{"formula": "TiSiO4", "sg": "Pnc2", "case": "-3% biaxial strain in the (001) plane", "xc": "rigid-ion Morse (force field)", "remark": "doubtful: it relaxed to a cell whose proportions differ from the given one's by over 8%", "E(ε) − E(0) [meV atom⁻¹]": 27.48, "⟨σ∥⟩ (tension positive) [GPa]": -15.02}
{"formula": "rhombohedral Cs2Zn3ZrF12", "sg": "R-3m", "case": "+1.2% biaxial strain in the (0001) plane", "xc": "r2SCAN", "E(ε) − E(0) [meV atom⁻¹]": 1.245, "⟨σ∥⟩ (tension positive) [GPa]": 1.208}
{"formula": "orthorhombic GeSi2O6", "sg": "C222", "case": "+1% biaxial strain in the (001) plane, other dimensions held", "xc": "PBE", "E(ε) − E(0) [meV atom⁻¹]": 2.070, "⟨σ∥⟩ (tension positive) [GPa]": 2.223}
{"formula": "tetragonal ordered PbSe0.5S0.5", "sg": "P4/mmm", "case": "+2.4% uniaxial strain along [001]", "xc": "CHGNet 0.3.0 (machine-learned potential)", "E(ε) − E(0) [meV atom⁻¹]": 0.517, "uniaxial stress (tension positive) [GPa]": 0.213}